Mo3TiS2Se6 (space group P3m1, no. 156) by DFT-PBEsol => electronic density of states near the Fermi level (within about 0.4 eV) 0.158 states/eV per atom
Sr4Ag3AuBi4 (space group Cm) by HSE03+SOC => calculated electronic band gap 0.00 eV
RuAlCl6 (space group R-3m), -1% uniaxial strain along [0001] by rVV10 (remark: not the ground state) => atomic volume 30.0 Å3/atom
InCuSSe (space group I212121, no. 24), under uniaxial strain of -1.5% in the [001] direction by hybrid DFT (HSE06) => atomic volume 23.1 Å3/atom
ordered TiMnAl0.5Ga1.5 (space group I4mm, no. 107) by DFT (r2SCAN) => calculated electronic band gap 0.00 eV
CdBaOSe (space group P63mc, no. 186) by SevenNet-0 (machine-learned potential) (remark: without LO-TO splitting) => highest Γ-point phonon frequency 429 cm-1
ordered PbSi0.5Ge1.5 (space group Cm, no. 8), at 6 GPa by hybrid DFT (HSE06) => calculated electronic band gap 0.00 eV
Al4NP3 (space group Amm2) by MACE-MPA-0 (machine-learned potential) => lowest q = 0 optical phonon frequency ν_opt (minus sign if imaginary) 111.0 cm-1
SnIrZrLi (space group F-43m, no. 216) by DFT (r2SCAN) => effective mass of electrons 0.54 m_e
IrCa2H5 (space group I4mm, no. 107) by DFT-PBEsol => atomic volume 11.5 Å3/atom
copper(I) selenide (space group Pn-3m, no. 224) by hybrid DFT (HSE06) => calculated electronic band gap 2.84 eV [expt.: Cu2Se (cubic, Fm-3m): band gap = 1.4 eV (indirect)]
Al2CuRu (space group Cm, no. 8), in the unit cell of NiCuAl2 by DFT-PBEsol => electron-phonon coupling strength λ 0.271, electron MFP at 300 K 9.977 nm
Lu2O2Te (space group P-3m1, no. 164), (10-10) plane strained biaxially by -0.5% by DFT (r2SCAN) => calculated minimum direct energy gap 0.804 eV
BaCaCu (space group I4mm) by DFT (r2SCAN) => in-plane ρλ product 16.64 10⁻¹⁶ Ω m², ρ0λ along c 20.41 10⁻¹⁶ Ω m²
GaInTe5 (space group I-4, no. 82) by DFT (LDA) => atomic volume 30.4 Å3/atom
Y3CuSi2Al3 (space group P-62m, no. 189) by DFT-PBEsol (remark: without LO-TO splitting) => highest Γ-point phonon frequency 312 cm-1
PtNiY2C (space group P4/mmm, no. 123) by hybrid DFT (HSE06) => lowest q = 0 optical phonon frequency ν_opt (minus sign if imaginary) 24.44 cm-1
RaLi2GeSe4 (space group I-42m, no. 121), (001) plane strained biaxially by -1.6% by hybrid DFT (HSE06) => atomic volume 26.4 Å3/atom
ordered Ta2.5Nb0.5CN2 (space group Amm2, no. 38) by r²SCAN+SOC => electronic density of states near the Fermi level (within about 0.4 eV) 0.230 states/eV per atom
ordered Nb0.4Ta0.6 (space group C2/m, no. 12), in the unit cell of Nb2Mo3 by DFT (r2SCAN) => electronic density of states near the Fermi level (within about 0.2 eV) 1.218 states/eV per atom
MoTiN2 (space group Amm2, no. 38), in the unit cell of WMoN2 by DFT (LDA) => electronic density of states near the Fermi level (within about 0.2 eV) 0.241 states/eV per atom
TiSrBaSe4 (space group P21/m, no. 11) by hybrid DFT (HSE06) => calculated electronic band gap 2.65 eV
NdCd2Mg (space group Fm-3m, no. 225) by hybrid DFT (HSE06) => ΔE_mix vs. Fm-3m Mg3Nd and Fm-3m Cd3Nd -63.02 meV per atom
Sn3HfO8 (space group P-4m2, no. 115), under uniaxial strain of -1% in the [001] direction by DFT-PBEsol => lowest q = 0 optical phonon frequency ν_opt (minus sign if imaginary) 43.01 cm-1, direction-averaged optical dielectric constant 4.188, direction-averaged n(0) 2.046, birefringence (ne − no) 0.019